Calculated properties

* amorphous gallium zinc oxide with an atomic Ga:Zn ratio of 1:5, Zn atom (bonded to 4 O; 2.64 Å from the defect) at an O vacancy (charge +2; the missing O was bonded to 4 Zn; nearest metals Zn at 2.0 Å, Zn at 2.2 Å, Zn at 2.6 Å, Zn at 2.9 Å and Zn at 3.3 Å): HSE06 on r2SCAN geometries (remark: such values missed their lab check; a learned potential made the glass; the sign means little, as η is near 1) ⁶⁷Zn quadrupole coupling constant (C_Q) 11.4 MHz
* amorphous indium zinc oxide with an atomic In:Zn ratio of 1:2, Zn atom (bonded to 4 O; 3.36 Å from the defect) at an O vacancy holding one H (charge +1; as H on metal; the missing O was bonded to 1 In and 3 Zn; nearest metals Zn at 1.9 Å, Zn at 1.9 Å, In at 2.4 Å, Zn at 2.8 Å and In at 3.0 Å): r²SCAN (remark: such values missed their lab check; a learned potential made the glass; includes a lasting rearrangement of the glass) ⁶⁷Zn quadrupole coupling constant (C_Q) 9.4 MHz, electric field gradient asymmetry parameter 0.20
* amorphous indium zinc oxide with an atomic In:Zn ratio of 1:5, Zn atom (bonded to 5 O; to 4 O without the defect; 3.86 Å from the defect) at interstitial H (charge -1; as H on metal; nearest metals Zn at 1.7 Å, In at 1.9 Å, In at 2.8 Å, Zn at 2.8 Å and Zn at 2.9 Å): LAK on r2SCAN geometries (remark: such values missed their lab check; a learned potential made the glass; usually not the lowest form at this charge) ⁶⁷Zn quadrupole coupling constant (C_Q) -11.2 MHz